Computed values

crystal; symmetry; case; functional; remark; result
Y2BiO2; I4/mmm; isolated In impurity; r2SCAN meta-GGA; "it replaces Bi; with a chemical potential of -0.93 eV for the replaced atom"; heat of solution from its element 0.19 eV
rhombohedral graphite (C); R-3m; dilute Ba solute; r2SCAN+rVV10; it replaces C; "heat of solution from its element 7.65 eV; heat of solution at saturation 8.77 eV; change of volume 4.8 Å³ per solute atom; strongest binding with a neighbouring vacancy 6.84 eV"
CaAg2Ge2; I4/mmm; isolated Mn impurity; r2SCAN meta-GGA; "it replaces Ag; with a chemical potential of 0.0 eV for the replaced atom"; heat of solution from its element -0.41 eV
Nb2B3; Cmcm; isolated Cu impurity; r2SCAN meta-GGA; "it replaces B; with a chemical potential of -0.56 eV for the replaced atom"; heat of solution from its element 1.09 eV